With revPBE, we obtain for a neutral In vacancy (next to 3 As and 1 Sb) in In3AsSb2 [P3m1] (24-atom cell, from the pure elements) (remark: doubtful: it includes the strain energy of another functional's geometry) a formation energy of 2.1 eV. With revPBE, we obtain for Al3GaO6 [Cm] (remark: doubtful: it includes the strain energy of another functional's geometry) an energy relative to the composition-weighted average of Al₂O₃ and Ga₂O₃ in their C2/m forms of 19.53 meV/atom. Calculations on a neutral As-on-Cu antisite (As_Cu) in SrCu₂As₂ [#139] (25-atom host supercell, chemical potentials taken from the elemental phases) with MS2 (remark: doubtful: it includes the strain energy of another functional's geometry) yield a formation energy of 1.5 eV. Calculations on a sheet of Sb2SeTe2 [R3m] (1 layer) with PBE+D3 (remark: doubtful: it includes the strain energy of another functional's geometry) yield a formation energy per atom of -0.1 eV/atom. Calculations on AlCu [#166] with GGA-PBE yield a N(E) within ~0.4 eV of EF of 0.306 states/eV per atom. Calculations on the HfMoCN(112̄0) surface [#156] (8.9 Å thin film) with GGA-PBE (remark: doubtful: it includes the strain energy of another functional's geometry) yield a specific surface energy of 2.6 J/m². Calculations on Ta4MoWC2N4 [Cm] with GGA-PBEsol yield a mass per unit volume of 14.23 g/cc, a mean nearest-neighbor separation of 2.203 Å, a length of lattice vector a of 5.850 Å, a unit-cell parameter b of 5.703 Å, a length of lattice vector c of 7.718 Å and a β angle of the conventional unit cell of 100.9 deg. With GGA-PBEsol, we obtain for a (111) film of Mo (about 8 Å thick, with W for the outermost Mo) a N(E) within ~0.2 eV of EF of 0.670 states/eV per atom. Calculations on a two-dimensional structure of WO₂Br₂ (tungsten dibromide dioxide) [#51] (1L) with HSE06@PBE yield a theoretical lowest direct band-gap energy E_dir of 2.009 eV. With r²SCAN+rVV10, we obtain for In substituting for Sn in ZrSnS4 [P3m1] (1 in 4) (remark: doubtful: the moment doesn't fit the electron count, so bands are partly filled on this k-mesh) a theoretical largest gap near EF of 1.139 eV and a theoretical E_LUMO − E_HOMO of 0.000 eV. Calculations on the (110) surface of MnCrGe2 [Fm-3m] (4.1 Å film) with GGA-PBE yield a net magnetization of 1.3 μ_B/atom. Calculations on YInGa₂O₆ [#146] with HSE06@PBE yield a theoretical energy gap of 4.0 eV. With PBE0, we obtain for a neutral N vacancy (V_N) (5-fold site) in NaSi₂N₃ [#8] (36-atom simulation cell) a theoretical E_LUMO − E_HOMO of 2.426 eV, a total spin moment per cell of 1 μB and a maximum local spin moment of 0.186 μB. Calculations on a neutral Na vacancy (site 1 of 2) in Na3Ag2Cl5 [Immm] (30-atom cell) with GGA-PBEsol yield a theoretical largest gap near EF of 2.032 eV and a theoretical E_LUMO − E_HOMO of 0.000 eV. With rev-vdW-DF2, we obtain for Pb substituting for Bi (next to 6 Se) in laitakarite (Bi4Se3) [R-3m] (6.25% Pb) a length of lattice vector a of 4.276 Å, a length of lattice vector c of 40.70 Å, a mean distance between the dopant and its 6 nearest neighbours of 3.073 Å and a relative change in mean atomic volume of 0.016 %. Calculations on a substitutional vanadium impurity at the Mn site in RbMnSb [#129] (-1.5% biaxial strain in the (001) plane (indexed on the ordered cell), 1 in 8) with PET-OMat-S (machine-learned potential) yield a substitutional energy of -0.3 eV. With LDA, we obtain for Co substituting for Ti (site 2 of 2) in Ti2NbVO8 [P1] (1 in 6) a length of lattice vector a of 3.762 Å, a unit-cell parameter b of 6.399 Å, a length of lattice vector c of 6.414 Å, a mean distance between the dopant and its 6 nearest neighbours of 2.018 Å and a relative change in mean atomic volume of -0.562 %. Calculations on WMoN₂ [#187] with PET-OMAD-S (machine-learned potential) yield a formation energy per atom of -0.4 eV/atom. Calculations on the GaAlN₂(112̄0) surface [#160] (7.8 Å thin film) with GGA-PBEsol yield a CBM depth below vacuum of 3.8 eV. Calculations on AlInN₂ [#156] with HSE yield a theoretical energy gap of 2.0 eV. In experiments on Al0.5In0.5N (alloy, wurtzite, P63mc), the optical gap is 2.56 eV (film, sputtered on sapphire, degenerate n-type 10^20-10^21 cm-3, Burstein-Moss shifted). Calculations on the (101) surface of Co₂B (dicobalt boride) [#140] (6.5 Å thin film) with GGA-PBE yield a mean nearest-neighbor separation of 2.039 Å, a geometric slab thickness excluding atomic radii of 5.230 Å and a smallest interatomic separation of 1.975 Å. With GGA-PBEsol, we obtain for a two-dimensional structure of ScSb₂Se₄Br a CBM depth below vacuum of 4.3 eV. With GGA-PBEsol, we obtain for the rock-salt hafnium monocarbide(001) surface (11.5 Å thin film) a mean nearest-neighbor separation of 2.258 Å, a geometric slab thickness excluding atomic radii of 9.235 Å and a smallest interatomic separation of 2.206 Å. With PET-OMat-S (machine-learned potential), we obtain for Sc₂SeTe₂ [#187] a C44 of 13.94 GPa, a Hill-averaged Poisson ratio of 0.348, a polycrystalline longitudinal sound velocity of 3.973 km/s, a transverse sound velocity vt of the polycrystalline aggregate of 1.918 km/s and an elastic-constant Debye temperature TD of 204.6 K.